Simulation summary

When Co_Si (site 4 of 7) in ordered Sn₀.₁₂₅Si₀.₈₇₅ [R3m, rhombohedral] (under +1% of biaxial strain in the (0001) plane, 3.57% Co) is calculated with DFT-PBE (remark: doubtful), the cell spin magnetic moment is 0.341 μB and the highest spin moment of any atom is 0.247 μB.
When Br_Se (site 4 of 4) in ordered W₀.₇₅Mo₀.₂₅Se₂ [Pmm2, orthorhombic] (6.25% Br) is calculated with WC (remark: doubtful), the cell spin magnetic moment is 0.126 μB and the highest spin moment of any atom is 0.060 μB.
We ran optB86b-vdW on W_Ta (site 2 of 2) in ordered Na₀.₅Li₀.₅TaO₃ [R3, rhombohedral] (1 in 8) (remark: doubtful) and found that its cell spin magnetic moment is 0.332 μB and its highest spin moment of any atom is 0.183 μB.
We ran HSE06@PBE on a neutral In vacancy in InGaN2 [P-4m2] (32-atom cell) and found that its cell spin magnetic moment is 3 μB and its highest spin moment of any atom is 0.227 μB.
When neutral V_Na in NaCrSe₂ [R-3m, rhombohedral] (28-atom cell) is calculated with DFT (LDA), the cell spin magnetic moment is 20 μB and the highest spin moment of any atom is 3.273 μB.
We ran PBE+U on Co_Fe in FeNbO₄ [F222, orthorhombic] (1 in 6) and found that its cell spin magnetic moment is 1 μB and its highest spin moment of any atom is 4.130 μB.
We ran r2SCANh on Cd_Al in ordered Ga₀.₅Al₀.₅P₀.₅Sb₀.₅ [P3m1, trigonal] (11.1% Cd) and found that its cell spin magnetic moment is 2.998 μB and its highest spin moment of any atom is 0.170 μB.
When V substituting for Ti in Sr2TiSnO6 [I4/m] (1 in 4) is calculated with DFT-PBE, the cell spin magnetic moment is 1 μB and the highest spin moment of any atom is 0.914 μB.
When a neutral O vacancy (2-fold site) in MgV2O6 [Amm2] (36-atom cell) is calculated with PW91, the cell spin magnetic moment is 1.993 μB and the highest spin moment of any atom is 1.085 μB.
We ran rev-vdW-DF2 on Br substituting for S (site 3 of 3) in Hf2ZrS3Se3 [P3m1] (1 in 12) (remark: doubtful) and found that its cell spin magnetic moment is 0.456 μB and its highest spin moment of any atom is 0.084 μB.
We ran DFT-PBE on N_O (next to 1 Nb and 1 Ta) in TaNbO₅ [P2₁/m, monoclinic] (1 in 20) and found that its cell spin magnetic moment is 1 μB and its highest spin moment of any atom is 0.518 μB.
When a neutral Hf vacancy in HfZrSe4 [I-4m2] (30-atom cell) is calculated with DFT (LDA) (remark: doubtful), the cell spin magnetic moment is 0.000 μB.
When Pb_Al in CuAlAsBr [I2₁2₁2₁, orthorhombic] (under -1.6% of biaxial strain in the (001) plane (on the ordered crystal's own axes), 12.5% Pb) is calculated with DFT-PBE (remark: doubtful), the cell spin magnetic moment is 0.133 μB and the highest spin moment of any atom is 0.047 μB.
We ran DFT-PBEsol on neutral V_Mg in wurtzite MgO [P6₃mc, hexagonal] (48-atom cell) and found that its cell spin magnetic moment is 2 μB and its highest spin moment of any atom is 0.344 μB.
When Bi substituting for Te (site 1 of 2) in W4S3Se3Te2 [P3m1] (1 in 6) is calculated with vdW-DF-cx (remark: doubtful: the moment doesn't fit the electron count, so bands are partly filled on this k-mesh), the cell spin magnetic moment is 0.504 μB and the highest spin moment of any atom is 0.113 μB.
When Mn_Mo in NiMoP₂ [P6₃/mmc, hexagonal] (1 in 8) is calculated with DFT-PBE (remark: doubtful), the cell spin magnetic moment is 1.832 μB.